DFT results

With DD-r2SCAN, we obtain for Sc on the Si site (ScSi) in beta-Si$_{3}$N$_{4}$ (net spin 1 μB at charge 0 and 0 μB at charge -1) (remark: such barriers missed their lab check, and real ones can be far lower) an activation barrier for capture of a hole at charge -1, Marcus model of 0.02 eV.

Calculations on the O-Se pair ($\mathrm{O_{i}}$–$\mathrm{Se_{Si}}$) in Si (net spin 0 μB at charge +2 and 1 μB at charge +1) with HSE06 (remark: such barriers missed their lab check, and real ones can be far lower) yield a Marcus barrier for conduction-band electron capture by the +2 charge state of 1.43 eV, a classical hole-capture energy barrier from the crossing of the configuration-coordinate curves, initial charge +1 of 1.87 eV and an activation barrier for capture of a hole at charge +1, Marcus model of 1.71 eV.

With r2SCAN, we obtain for Au on the Hf site (AuHf) in monoclinic HfO$_{2}$ (space group #14) (net spin 0 μB at charge -3 and 1 μB at charge -4) (remark: it has rearranged away from the named sites; one charge is never the lowest (negative U); from an extrapolated curve; such barriers missed their lab check, and real ones can be far lower) a Marcus barrier for conduction-band electron capture by the -3 charge state of 0.40 eV.

With r2SCAN, we obtain for a Ga-on-N antisite (GaN) in GaN (net spin 3 μB at charge +1 and 2 μB at charge 0) (remark: such barriers missed their lab check, and real ones can be far lower) a Marcus barrier for conduction-band electron capture by the +1 charge state of 0.03 eV, a classical hole-capture energy barrier from the crossing of the configuration-coordinate curves, initial charge 0 of 0.64 eV and an activation barrier for capture of a hole at charge 0, Marcus model of 0.52 eV.